{"formula": "CaMgTi2O6", "sg": "Pmn21", "xc": "mBJ", "hole effective mass mh* harmonically averaged over directions [m₀]": 0.972}
{"formula": "Sn3PtS2Se6", "sg": "P2/m", "xc": "MACE-MPA-0+D3(BJ) (machine-learned potential)", "volume [Å³ per atom]": 23.8}